Calculated properties

DFT (r2SCAN) gives GaN [F-43m] (under uniaxial tension along [111], all other stress components relaxed) a lateral strain ε_lat normal to the plane containing the load axis and [1-10] at 13.6% longitudinal tensile strain of -1.2 %, a lateral strain ε_lat normal to the plane containing the load axis and [1-10] at 15% longitudinal tensile strain of -1.2 % and a lateral strain ε_lat normal to the plane containing the load axis and [1-10] at 17.5% longitudinal tensile strain of -0.9 %.
DFT (r2SCAN) predicts that an ordered alloy with Be substituting for 1 of 16 Cu atoms in Cu [Fm-3m] (Cu15Be (neutral, Im-3m), loaded in tension along [110] with the transverse and shear stresses relaxed) has a lateral strain ε_lat normal to the plane containing the load axis and [001] at 1% longitudinal tensile strain of 0.2 %, a lateral strain ε_lat normal to the plane containing the load axis and [001] at 2.5% longitudinal tensile strain of 0.5 %, a lateral strain ε_lat normal to the plane containing the load axis and [001] at 5% longitudinal tensile strain of 1.2 %, a lateral strain ε_lat normal to the plane containing the load axis and [001] at 6.2% longitudinal tensile strain of 1.7 %, a lateral strain ε_lat normal to the plane containing the load axis and [001] at 7.5% longitudinal tensile strain of 2.2 % and a lateral strain ε_lat normal to the plane containing the load axis and [001] at 10% longitudinal tensile strain of 4.3 %.
DFT (r2SCAN) gives AsB [F-43m] ([100] compression with full transverse and shear relaxation) a strain perpendicular to both the compression axis and [010] at 0.8% axial shortening of 0.2 %, a strain perpendicular to both the compression axis and [010] at 2% axial shortening of 0.4 %, a strain perpendicular to both the compression axis and [010] at 4% axial shortening of 0.9 %, a strain perpendicular to both the compression axis and [010] at 6% axial shortening of 1.4 %, a strain perpendicular to both the compression axis and [010] at 8% axial shortening of 2.0 % and a strain perpendicular to both the compression axis and [010] at 10% axial shortening of 2.6 %.
DFT (r2SCAN) predicts that CZr [Fm-3m] (under uniaxial tension along [111], all other stress components relaxed) (remark: past the first instability in r2SCAN) has a lateral strain ε_lat normal to the plane containing the load axis and [1-10] at 32.5% longitudinal tensile strain of -4.0 %, a lateral strain ε_lat normal to the plane containing the load axis and [1-10] at 35% longitudinal tensile strain of -4.4 %, a lateral strain ε_lat normal to the plane containing the load axis and [1-10] at 37.5% longitudinal tensile strain of -4.7 % and a lateral strain ε_lat normal to the plane containing the load axis and [1-10] at 40% longitudinal tensile strain of -5.4 %.
DFT (r2SCAN) gives B2Ti [P6/mmm] (structure type AlB2, tensile axis ∥ [2-1-10], other σ_ij = 0) (remark: past the first instability in r2SCAN) a transverse strain along [0001] at 20% tensile strain of -2.7 %, a transverse strain along [0001] at 22.5% tensile strain of -3.0 %, a transverse strain along [0001] at 25% tensile strain of -3.1 %, a transverse strain along [0001] at 27.5% tensile strain of -3.3 %, a transverse strain along [0001] at 30% tensile strain of -3.5 % and a transverse strain along [0001] at 32.5% tensile strain of -3.6 %.
DFT (r2SCAN) gives Ru [Fm-3m] (in tension along [221], other stresses relaxed) a transverse strain along [1-10] at 1% tensile strain of -0.1 % and a transverse strain along [1-10] at 2.5% tensile strain of -0.1 %.
DFT (r2SCAN) gives GaSb [F-43m] (under uniaxial tension along [111], all other stress components relaxed) (remark: past the first instability in r2SCAN) a lateral strain ε_lat normal to the plane containing the load axis and [1-10] at 15% longitudinal tensile strain of -1.4 %, a lateral strain ε_lat normal to the plane containing the load axis and [1-10] at 16% longitudinal tensile strain of -1.4 %, a lateral strain ε_lat normal to the plane containing the load axis and [1-10] at 17.5% longitudinal tensile strain of -1.4 % and a lateral strain ε_lat normal to the plane containing the load axis and [1-10] at 20% longitudinal tensile strain of -1.3 %.
r²SCAN+rVV10 predicts that S2W [P63/mmc] (2H structure, tensile strain applied along [2-1-10], other strain components free to relax) (remark: the structure may change to another form before the highest stress) has a lateral strain ε_lat normal to the plane containing the load axis and [0001] at 15.3% longitudinal tensile strain of -4.7 %, a lateral strain ε_lat normal to the plane containing the load axis and [0001] at 15.6% longitudinal tensile strain of -4.8 %, a lateral strain ε_lat normal to the plane containing the load axis and [0001] at 15.9% longitudinal tensile strain of -5.0 %, a lateral strain ε_lat normal to the plane containing the load axis and [0001] at 16.2% longitudinal tensile strain of -5.2 %, a lateral strain ε_lat normal to the plane containing the load axis and [0001] at 16.6% longitudinal tensile strain of -5.2 % and a lateral strain ε_lat normal to the plane containing the load axis and [0001] at 16.9% longitudinal tensile strain of -5.5 %.